formula; space group; case; functional; remark; result; experiment
Pb3Si4Ge7; R3m; -; PET-MAD-S 1.6 (machine-learned potential); -; mean atomic volume 26 Å³ per atom; -
As2SSe2; R-3m; -1.5% equibiaxial strain in (0001); HSE06+D3(BJ); -; calculated Eg 0.8 eV; "unstrained As2SSe2 (amorphous): optical gap 1.62 eV (298 K, glass; edge at 15% transmission, 0.178 cm thick (absorption about 8 cm-1), optical transmission)"
Sc3VO6; R3; -; PBEsol; -; bulk modulus K 195 GPa; -
LaYSe2; P4/mmm; -; PBEsol; -; mean atomic volume 25 Å³ per atom; -
BaPdH6; R-3m; -; HLE17; -; hole effective mass (harmonic mean over directions) 0.666 m0; -
Ag2GaBSe4; I-4; -; PBEsol; -; "lowest optical phonon frequency at Γ (imaginary shown as negative) 20.20 cm^-1; mean κ_lat (T = 300 K) 0.899 W m⁻¹ K⁻¹; c-axis lattice thermal conductivity at 300 K 0.730 W m⁻¹ K⁻¹; mean κ_lat of the monoisotopic crystal at T = 300 K 0.906 W m⁻¹ K⁻¹"; -
NaBaAgHfSe4; I-4; -; r²SCAN+rVV10; -; formation energy per atom -1.4 eV atom⁻¹; -
CdHg4SeTe4; R3m; +1.5% equibiaxial strain in (11-20); PBEsol; without LO-TO splitting; highest-frequency Γ mode without LO–TO splitting 171 cm^-1; -
InAlSe3; Cc; -; HSE06; -; calculated Eg 2.1 eV; -
LaCuO2; P63/mmc; -; PBEsol; -; bulk modulus K 111 GPa; LaCuO2 (delafossite, rhombohedral, R-3m): bulk modulus 154 GPa (powder, high-pressure XRD)
Cs4TlI5; I4; -; PBEsol; -; formation energy per atom -1.5 eV atom⁻¹; -
Ba2Zn4Bi3P; C222; -; MACE-MPA-0 (machine-learned potential); doubtful: it relaxed to a cell whose proportions differ from the given one's by over 8%; bulk modulus K 45 GPa; -
MoCo5; Cmmm; -; PBEsol+SOC; -; net magnetization 0.7 Bohr magnetons per atom; -
MnFe2Co3; P4/mmm; +1.2% biaxial strain in the (110) plane; r2SCAN; -; "density of states within about 0.2 eV of the Fermi energy 0.209 states/eV per atom; spin polarization P close to the Fermi level 38.85 %; largest atomic spin magnetic moment 3.415 μB; strain energy per atom 4.323 meV atom⁻¹; average in-plane normal stress (+ tensile, − compressive) 4.890 GPa"; -
ordered Zr0.5Ti0.5Cl3; Fm-3m; -; PBEsol; not the ground state; mean atomic volume 29 Å³ per atom; -
ScZrRhCu; F-43m; +2.25% biaxial strain in the (001) plane, other dimensions held; r2SCAN; -; "density of states within about 0.2 eV of the Fermi energy 0.716 states/eV per atom; average electron speed at the Fermi level 4.152 10⁵ m/s; strain energy per atom 15.45 meV atom⁻¹; average in-plane normal stress (+ tensile, − compressive) 6.039 GPa"; -